Simulation summary

bare α-Al2O3(0001), surface O atom (bonded to 5 Al; 2.2 Å below the adsorbate-free surface's top heavy atom) beside reacted ZnMe2 (split into CH3Zn (on O) and CH3 (on Al)), coverage 0.73 per nm² | r2SCAN+rVV10 (remark: other products may be lower) | shortest O–Al bond 1.87 Å | longest O–Al bond length 2.17 Å